Simulation summary

SiO$_2$(101) (α-cristobalite, 4.9 single silanols/nm²), reaction Sn-O-H* + GaMe3 → Sn-O-GaMe2* + CH4 (next cycle's ligand exchange; following O-H* + SnCl4 → O-SnCl3* + HCl and then O-SnCl3* + H2O → O-SnCl2(OH)* + HCl and then O-SnCl2(OH)* + H2O → O-SnCl(OH)2* + HCl and then O-SnCl(OH)2* + H2O → O-Sn(OH)3* + HCl; the grafted Sn is bonded to one O and one OH of the surface), simulation box cross-sectional area: 1.63 nm2 | r2SCAN+rVV10 (remark: not checked against measurements; the starting surface has a lower form) | binding energy of the reactant to the surface (negative if bound) -1.00 eV | net energy change from isolated reactants to isolated products -1.69 eV | ΔE$_{rxn}$ from separated reactants to products still adsorbed on the surface -1.91 eV | E$_{des}$ of the gas-phase product 0.22 eV